DFT results

When Pm6UO12 (space group R-3, #148) is calculated with HSE06 (remark: 4f levels left out), the calculated least direct gap is 3.62 eV, the calculated band gap with spin-orbit coupling is 3.44 eV and the calculated least direct gap with spin-orbit coupling is 3.47 eV.